First-principles data

We ran PET-MAD-S 1.6+D3(BJ) (machine-learned potential) on TiSiO4 in Cmmm (-1.5% biaxial strain in the (001) plane) and found that its volume is 8.8 Å³/atom.
We ran r²SCAN on Ru4IrCu3Al6 in Amm2 and found that its lattice constant a is 3.014 Å, its lattice constant b is 4.124 Å, its lattice constant c is 29.57 Å, its density is 8.574 g/cm³, its mean distance to the nearest neighbour is 2.524 Å and its shortest distance from Al to its first shell of neighbours is 2.443 Å.
When a freestanding sheet of aluminum selenide AlSe (uniaxial strain of -0.75% parallel to the shortest primitive vector) is calculated with PBEsol+D3(BJ), the mean electron effective mass is 0.34 m_e.
We ran r²SCAN on rhombohedral RbSbF6 in R-3, #148 and found that its lowest optical phonon at the zone centre (negative if imaginary) is 77.06 cm⁻¹, its mean electronic relative permittivity is 2.011, its long-wavelength refractive index (mean over directions) is 1.418 and its birefringence (extraordinary less ordinary index) is 0.012.